Compound, Space group, Case, Functional, Remark, Result, experimental value
CoMnO6Si2, "C2/c, #15", -, PBE+U, -, net spin moment 0.0 μ_B/atom, -
EuFe6Ga2Ge4, P6/mmm, -, PBE+U, -, cell volume per atom 14 A^3/atom, -
K2TaNbO6, P4/mmm, +5.4% shear strain between [001] and [100], r²SCAN+D3(BJ)-ATM, doubtful, direction-averaged hole mass mh (harmonic mean) 1.512 m_0, -
Ge4SSe2Te, "Pm, #6", ordered Pm structure with 44% unlike-atom pairs, PBE+D2, doubtful: it includes the strain energy of another functional's geometry, total energy with respect to the Pm configuration with 22% unlike-atom pairs 0.184 meV/atom, -
CdMgTe2, "I-42d, #122", -, DFT-PBE, doubtful: it includes the strain energy of another functional's geometry, energy difference ΔE with respect to the R3m phase 0.33 meV/atom, -
ilmenite-type O3SnZn, "R-3, #148", +1% isotropic strain within the (0001) plane, GLLB-SC, -, direction-averaged hole mass mh (harmonic mean) 3.896 m_0, -
As3Ga4P, "Cm, #8", -3% isotropic strain within the (001) plane, DFT (LDA), -, conduction-band effective mass 0.14 m_0, "GaP0.25As0.75 (alloy, F-43m): electron mass = 0.15 m_e (5.7e+18 carriers per cm³, 300 K, n-type, reflectivity and Faraday rotation)"
Pb2Hg4S3Te3, P3m1, -, DFT-PBEsol, -, cell volume per atom 33 A^3/atom, -